Calculated properties

When Tl3OI (P63/mmc) is calculated with r2SCAN+rVV10, the formation energy is -0.71 eV/atom.

When VFeRu2 (Fm-3m) is calculated with PBE, the largest atomic moment is 3.05 μB, the magnetisation is 0.96 T, the size of the spin polarisation at Fermi level is 2 % and the lead of parallel spins over the best other order is 9.9 meV per magnetic atom.

We ran PBE+U on CoMnF6 (R-3) and found that its net magnetic moment is 0.75 μB/atom.

When SnSiO3 (Pm-3m) is calculated with PBE, the formation energy is -1.69 eV/atom.

We ran PBE on Sc3Pt3AlSi2 (P-62m) and found that its calculated band gap is 0.00 eV.

We ran r2SCAN+rVV10 on Ac3BiTe6 (R-3c) and found that its density is 7.57 g/cm³, its energy above competing phases is 88 meV/atom and its cohesive energy is 4.34 eV/atom.

We ran r2SCAN on dolomite-type SrSn(BO3)2 and found that its density is 4.51 g/cm³, its energy above competing phases is -17 meV/atom and its cohesive energy is 6.07 eV/atom.

We ran r2SCAN+rVV10 on Th8C (Fm-3m) and found that its bulk modulus is 52 GPa.